PbPd [Cmcm, no. 63]
functional: AM05
elastic Debye temperature: 166.6 K

LaFCl2 [R3m, no. 160]
functional: vdW-DF2
hole mass (harmonic mean over directions): 1.169 m_e

Sr2Zn3Al5 [P-4m2]
functional: r²SCAN
lattice constant a: 4.339 Å
lattice constant c: 11.16 Å
density: 4.002 g/cm³
mean distance to the nearest neighbour: 2.748 Å
shortest distance from Al to its first shell of neighbours: 2.568 Å
longest distance from Al to its first shell of neighbours: 2.687 Å

Pb2Sn2HgS5 [Cm], Cm order with 38% unlike pairs
functional: r²SCAN
energy relative to the Cm order with 14% unlike pairs: 0.568 meV/atom

MnK2CsSe4 [I-42m, no. 121], parallel spin alignment
functional: r²SCAN
volume: 36.9 Å³ per atom

MgZn6Te7 [R3m]
functional: GGA-PBEsol
volume: 28.7 Å³ per atom

WNbGe2Si2 [C2/m, no. 12], pressurized to 2.5 GPa
functional: GGA-PBEsol
density of states within about 0.2 eV of the Fermi level: 0.256 states/eV per atom

CdAg2GeTe3S [Cm, no. 8], 50% unlike-species pairs, Cm ordering
functional: LDA
remark: doubtful: the gap is so narrow that the bands may be crossed or inverted
computed band gap: 0.03 eV

InHgSb [C2/m, no. 12]
functional: GGA-PBEsol
density of states within about 0.2 eV of the Fermi level: 0.361 states/eV per atom

SnPt2SrGe [P4/nmm, no. 129]
functional: HSE12s+SOC
computed band gap: 0.00 eV

Pd4FeTa [Cmmm, no. 65]
functional: HSE06
net magnetic moment: 0.00 μB per atom

Ca3As2 [P6_3/mmc, no. 194]
functional: DSH
computed band gap: 2.27 eV